ZrB2 (P6/mmm), silver diffusing interstitially
functional: DFT (r2SCAN)
remark: not checked against measurements
E_int − E_min, with E_int for the true interstitial and E_min for the lowest-energy form, on a host site: 3.77 eV